bond-breaking step that turns adsorbed CH$_{2}$OH into adsorbed HCHO plus hydrogen adatom on Al/Ni-terminated NiAl(110) by rev-vdW-DF2 (remark: not checked against measurements) -> reaction energy with each species adsorbed separately -0.48 eV